Simulation summary

With transition-state theory on rev-vdW-DF2//r2SCAN+rVV10, we obtain for MoCl5 adsorbed on a full inhibitor layer of bis(dimethylamino)dimethylsilane (bound by SiMe2(NMe2)2 + H* → SiC4H12N* + C2H7N; 1.8 per nm²), less one molecule per cell, on a-Al2O3 with a surface OH coverage of 7.2 per nm² (surface cell area 1.11 nm²) (remark: not checked against measurements; one patch of a glass that a learned potential made; the slab has a lower form; with estimated vibrations) a Arrhenius activation energy of molecular desorption (400 °C) of 1.51 eV, a log10 of the rate constant of molecular desorption in s⁻¹ (250 °C) of 3.4, a log10 of the rate constant of molecular desorption in s⁻¹ (400 °C) of 6.7 and a log10 of the rate constant of molecular desorption in s⁻¹ (550 °C) of 8.7. With transition-state theory on r2SCAN+rVV10, we obtain for MoCl5 adsorbed on a full inhibitor layer of pentanenitrile (bound by BuCN → C5H8N* + ½ H2; 2.7 per nm²), less one molecule per cell, on W(110) (clean surface) (surface cell area 1.48 nm²) (remark: not checked against measurements; with estimated vibrations) a Arrhenius activation energy of molecular desorption (400 °C) of 4.71 eV, a log10 of the prefactor of molecular desorption in s⁻¹ (400 °C) of 18.7, a log10 of the rate constant of molecular desorption in s⁻¹ (250 °C) of -26.7, a log10 of the rate constant of molecular desorption in s⁻¹ (400 °C) of -16.6 and a log10 of the rate constant of molecular desorption in s⁻¹ (550 °C) of -10.2. With transition-state theory on optB88-vdW//r2SCAN+rVV10, we obtain for MoCl5 adsorbed on a full inhibitor layer of ethanol (bound by EtOH + OH* → C2H5O* + H2O; 3.4 per nm²), less one molecule per cell, on a-SiO2 with a surface OH coverage of 4.1 per nm² (surface cell area 1.45 nm²) (remark: not checked against measurements; one patch of a glass that a learned potential made; the slab has a lower form; with estimated vibrations) a Arrhenius activation energy of molecular desorption (400 °C) of 1.10 eV, a log10 of the rate constant of molecular desorption in s⁻¹ (250 °C) of 6.9, a log10 of the rate constant of molecular desorption in s⁻¹ (400 °C) of 9.3 and a log10 of the rate constant of molecular desorption in s⁻¹ (550 °C) of 10.8. With transition-state theory on r2SCAN+rVV10, we obtain for bis(2,4-dimethylpentadienyl)ruthenium adsorbed on bare cubic TaN(100), distorted (1.54 nm² cell) (remark: not checked against measurements; includes a rearrangement of the surface; its electronic state is in doubt; the adsorbed molecule has a nearly broken bond; the ideal slab's distortion is peculiar to this cell) a Arrhenius activation energy of molecular desorption (250 °C) of 4.73 eV, a log10 of the prefactor of molecular desorption in s⁻¹ (250 °C) of 20.1, a log10 of the rate constant of molecular desorption in s⁻¹ (150 °C) of -36.2, a log10 of the rate constant of molecular desorption in s⁻¹ (250 °C) of -25.4, a log10 of the rate constant of molecular desorption in s⁻¹ (350 °C) of -18.1 and a log10 of the rate constant of molecular desorption in s⁻¹ (450 °C) of -12.9. Calculations on RuO4 adsorbed on a full inhibitor layer of 1,3-dimethylimidazol-2-ylidene (bound by IMe → C5H7N2* + ½ H2; 3.4 per nm²), less one molecule per cell, on clean (100)-oriented TiN surface (surface cell area 1.78 nm²) with transition-state theory on optB88-vdW//r2SCAN+rVV10 (remark: not checked against measurements; its electronic state is in doubt; with estimated vibrations) yield a Arrhenius activation energy of molecular desorption (250 °C) of 6.63 eV, a log10 of the rate constant of molecular desorption in s⁻¹ (150 °C) of -61.2, a log10 of the rate constant of molecular desorption in s⁻¹ (250 °C) of -46.1 and a log10 of the rate constant of molecular desorption in s⁻¹ (350 °C) of -35.9. Calculations on MoCl5 adsorbed on a full inhibitor layer of butanal (bound by butanal → C4H7O* + H*; 3.8 per nm²), less one molecule per cell, on bare C54-TiSi2(001) (1.57 nm² cell) with transition-state theory on optB88-vdW//r2SCAN+rVV10 (remark: not checked against measurements; a better pose may have been missed; the slab has a lower form; with estimated vibrations) yield a Arrhenius activation energy of molecular desorption (400 °C) of 1.87 eV, a log10 of the rate constant of molecular desorption in s⁻¹ (250 °C) of 1.3, a log10 of the rate constant of molecular desorption in s⁻¹ (400 °C) of 5.4 and a log10 of the rate constant of molecular desorption in s⁻¹ (550 °C) of 7.9. With transition-state theory on HSE06-D3(BJ)//r2SCAN+rVV10, we obtain for HfCl4 adsorbed on a full inhibitor layer of butanethiol (bound by BuSH + OH* → C4H9S* + H2O; 5.2 per nm²), less one molecule per cell, on amorphous InGaZnO4 with 6.9 OH per nm² (1.16 nm² cell) (remark: not checked against measurements; one patch of a glass that a learned potential made; the slab has a lower form; with estimated vibrations) a Arrhenius activation energy of molecular desorption (250 °C) of 1.05 eV, a log10 of the rate constant of molecular desorption in s⁻¹ (150 °C) of 6.5, a log10 of the rate constant of molecular desorption in s⁻¹ (250 °C) of 8.9 and a log10 of the rate constant of molecular desorption in s⁻¹ (350 °C) of 10.5. Calculations on tricarbonyl(trimethylenemethane)ruthenium adsorbed on a full inhibitor layer of ethanol (bound by EtOH + OH* → C2H5O* + H2O; 4.1 per nm²) on a-TiO2 with a surface OH coverage of 4.1 per nm² (surface cell area 1.46 nm²) with transition-state theory on ωB97M-V//r2SCAN+rVV10 (remark: not checked against measurements; one patch of a glass that a learned potential made; with estimated vibrations) yield a Arrhenius activation energy of molecular desorption (250 °C) of 0.63 eV, a log10 of the rate constant of molecular desorption in s⁻¹ (150 °C) of 10.0, a log10 of the rate constant of molecular desorption in s⁻¹ (250 °C) of 11.4 and a log10 of the rate constant of molecular desorption in s⁻¹ (350 °C) of 12.4. With transition-state theory on optB88-vdW//r2SCAN+rVV10, we obtain for GeH4 adsorbed on a-HfO2 with a surface OH coverage of 6.7 per nm² (surface cell area 1.19 nm²) (remark: not checked against measurements; one patch of a glass that a learned potential made) a Arrhenius activation energy of molecular desorption (250 °C) of 0.33 eV, a log10 of the rate constant of molecular desorption in s⁻¹ (150 °C) of 10.0, a log10 of the rate constant of molecular desorption in s⁻¹ (250 °C) of 10.8, a log10 of the rate constant of molecular desorption in s⁻¹ (350 °C) of 11.3 and a log10 of the rate constant of molecular desorption in s⁻¹ (450 °C) of 11.6. With transition-state theory on r2SCAN+rVV10, we obtain for tetraisopropoxohafnium adsorbed on a full inhibitor layer of aniline (bound by aniline → C6H6N* + ½ H2; 1.9 per nm²), less one molecule per cell, on Ru(0001) (clean surface) (surface cell area 1.57 nm²) (remark: not checked against measurements; with estimated vibrations) a Arrhenius activation energy of molecular desorption (250 °C) of 2.90 eV, a log10 of the prefactor of molecular desorption in s⁻¹ (250 °C) of 21.6, a log10 of the rate constant of molecular desorption in s⁻¹ (150 °C) of -13.0, a log10 of the rate constant of molecular desorption in s⁻¹ (250 °C) of -6.4 and a log10 of the rate constant of molecular desorption in s⁻¹ (350 °C) of -1.9. With transition-state theory on optB88-vdW//r2SCAN+rVV10, we obtain for MoO2Cl2 adsorbed on a full inhibitor layer of hexamethyldisilazane (bound by SiMe3(NHSiMe3) → SiC3H10N* + SiC3H9*; 1.3 per nm²) on bare Mo(110) (1.54 nm² cell) (remark: not checked against measurements; the adsorbed precursor is ionized, so this holds only at about one per cell; with estimated vibrations) a Arrhenius activation energy of molecular desorption (400 °C) of 0.52 eV, a log10 of the rate constant of molecular desorption in s⁻¹ (250 °C) of 11.4, a log10 of the rate constant of molecular desorption in s⁻¹ (400 °C) of 12.5 and a log10 of the rate constant of molecular desorption in s⁻¹ (550 °C) of 13.2. Calculations on tricarbonyl(trimethylenemethane)ruthenium adsorbed on a full inhibitor layer of butanethiol (bound by BuSH + OH* → C4H9S* + H2O; 3.1 per nm²), less one molecule per cell, on a-Ta2O5 with a surface OH coverage of 4.7 per nm² (surface cell area 1.27 nm²) with transition-state theory on HSE06-D3(BJ)//r2SCAN+rVV10 (remark: not checked against measurements; one patch of a glass that a learned potential made; the slab has a lower form; with estimated vibrations) yield a Arrhenius activation energy of molecular desorption (250 °C) of 0.98 eV, a log10 of the rate constant of molecular desorption in s⁻¹ (150 °C) of 5.8, a log10 of the rate constant of molecular desorption in s⁻¹ (250 °C) of 8.1 and a log10 of the rate constant of molecular desorption in s⁻¹ (350 °C) of 9.6. With transition-state theory on ωB97M-V//r2SCAN+rVV10, we obtain for dicarbonyl(cyclopentadienyl)(ethyl)ruthenium adsorbed on amorphous Si3N4 with 4.3 NH2 and 4.3 NH per nm² (1.16 nm² cell) (remark: not checked against measurements; one patch of a glass that a learned potential made; the slab has a lower form) a Arrhenius activation energy of molecular desorption (250 °C) of 0.76 eV, a log10 of the rate constant of molecular desorption in s⁻¹ (150 °C) of 8.6, a log10 of the rate constant of molecular desorption in s⁻¹ (250 °C) of 10.4, a log10 of the rate constant of molecular desorption in s⁻¹ (350 °C) of 11.5 and a log10 of the rate constant of molecular desorption in s⁻¹ (450 °C) of 12.3. Calculations on aniline adsorbed on NH2/H-terminated Si(100)-(2×1) (one of each per dimer, all NH2 on the same side of the dimer row) (surface cell area 1.18 nm²) with transition-state theory on HSE06-D3(BJ)//r2SCAN+rVV10 (remark: not checked against measurements) yield a Arrhenius activation energy of molecular desorption (250 °C) of 0.62 eV, a log10 of the rate constant of molecular desorption in s⁻¹ (150 °C) of 9.4, a log10 of the rate constant of molecular desorption in s⁻¹ (250 °C) of 10.9, a log10 of the rate constant of molecular desorption in s⁻¹ (350 °C) of 11.8 and a log10 of the rate constant of molecular desorption in s⁻¹ (450 °C) of 12.5. With transition-state theory on optB88-vdW//r2SCAN+rVV10, we obtain for HfCl4 adsorbed on a full inhibitor layer of acetic acid (bound by AcOH + OH* → C2H3O2* + H2O; 5.7 per nm²), less one molecule per cell, on w-CoO(0001) with a bridging OH density of 5.7 × 10¹⁴ cm⁻² (Co native oxide model) (surface cell area 1.40 nm²) (remark: not checked against measurements; this method nearly closes the oxide's gap; with estimated vibrations) a Arrhenius activation energy of molecular desorption (250 °C) of 2.02 eV, a log10 of the rate constant of molecular desorption in s⁻¹ (150 °C) of -6.1, a log10 of the rate constant of molecular desorption in s⁻¹ (250 °C) of -1.5 and a log10 of the rate constant of molecular desorption in s⁻¹ (350 °C) of 1.6. Calculations on RuO4 adsorbed on a full inhibitor layer of ethanethiol (bound by EtSH → C2H5S* + ½ H2; 6.1 per nm²), less one molecule per cell, on Cu(111) (clean surface) (surface cell area 1.48 nm²) with transition-state theory on r2SCAN+rVV10 (remark: not checked against measurements; the inhibitors move aside, over an unknown barrier; with estimated vibrations) yield a Arrhenius activation energy of molecular desorption (250 °C) of 3.00 eV, a log10 of the prefactor of molecular desorption in s⁻¹ (250 °C) of 17.0, a log10 of the rate constant of molecular desorption in s⁻¹ (150 °C) of -18.8, a log10 of the rate constant of molecular desorption in s⁻¹ (250 °C) of -11.9 and a log10 of the rate constant of molecular desorption in s⁻¹ (350 °C) of -7.3. With transition-state theory on ωB97M-V//r2SCAN+rVV10, we obtain for H2 adsorbed on AlN(0001) (3 NH2 + 1 NH3 on every four surface Al atoms) with the surface product of N-H* + MoO2Cl2 → N-MoO2Cl* + HCl (surface cell area 1.00 nm²) (remark: not checked against measurements; the polar slab has an unscreened field; the precursor's own reaction is doubtful; the reference surface relaxed to a lower form) a Arrhenius activation energy of molecular desorption (250 °C) of 0.02 eV, a log10 of the rate constant of molecular desorption in s⁻¹ (150 °C) of 12.3, a log10 of the rate constant of molecular desorption in s⁻¹ (250 °C) of 12.4, a log10 of the rate constant of molecular desorption in s⁻¹ (350 °C) of 12.4 and a log10 of the rate constant of molecular desorption in s⁻¹ (450 °C) of 12.4. With transition-state theory on optB88-vdW//r2SCAN+rVV10, we obtain for tetrakis(dimethylamido)hafnium adsorbed on a full inhibitor layer of (dimethylamino)trimethylsilane (bound by SiMe3(NMe2) + H* → SiC3H9* + C2H7N; 2.7 per nm²), less one molecule per cell, on W native oxide, modeled as a-WO3 with 4.1 OH/nm² (surface cell area 1.46 nm²) (remark: not checked against measurements; one patch of a glass that a learned potential made; with estimated vibrations) a Arrhenius activation energy of molecular desorption (250 °C) of 0.92 eV, a log10 of the rate constant of molecular desorption in s⁻¹ (150 °C) of 8.1, a log10 of the rate constant of molecular desorption in s⁻¹ (250 °C) of 10.2 and a log10 of the rate constant of molecular desorption in s⁻¹ (350 °C) of 11.6. Calculations on tetrakis(dimethylamido)hafnium adsorbed on a full inhibitor layer of trimethoxy(propyl)silane (bound by Si(nPr)(OMe)3 + H* → SiC5H13O2* + CH4O; 2.3 per nm²), less one molecule per cell, on m-ZrO2(-111) hydroxylated with 4.5 bridging OH nm⁻² (surface cell area 1.33 nm²) with transition-state theory on optB88-vdW//r2SCAN+rVV10 (remark: not checked against measurements; with estimated vibrations) yield a Arrhenius activation energy of molecular desorption (250 °C) of 2.09 eV, a log10 of the rate constant of molecular desorption in s⁻¹ (150 °C) of 0.2, a log10 of the rate constant of molecular desorption in s⁻¹ (250 °C) of 5.0 and a log10 of the rate constant of molecular desorption in s⁻¹ (350 °C) of 8.2.